Simulation summary

We ran DFT-HSE06 on interstitial C in m-HfO₂ (charge +3, spin 1/2, about C1 symmetry, nucleus: O with 1 C at 1.36 Å and 3 Hf at 2.19 to 2.33 Å, 1.36 Å from the atom with the most spin) (remark: this charge is never the stable one) and found that its isotropic ¹⁷O hyperfine coupling a is -35.5 MHz, its axial ¹⁷O hyperfine coupling b (A∥ = a + 2b) is -18.4 MHz, its quadrupole coupling eQVzz/h of ¹⁷O is -7.59 MHz, its field-gradient asymmetry η is 0.29, its net spin on the atom (in its Voronoi cell) is 0.099 electrons and its net s spin on the atom (in its PAW sphere) is 0.004 electrons.

When interstitial F in alpha-quartz SiO₂ [P3₂21, trigonal] (charge 0, spin 1/2, about C1 symmetry, nucleus: O with 2 Si at 1.68 to 2.04 Å, with the most spin) is calculated with PBEsol on HSE06 geometries, the isotropic ¹⁷O hyperfine coupling a is -28.1 MHz, the axial ¹⁷O hyperfine coupling b (A∥ = a + 2b) is -102 MHz, the quadrupole coupling eQVzz/h of ¹⁷O is -9.55 MHz and the net spin on the atom (in its Voronoi cell) is 0.665 electrons.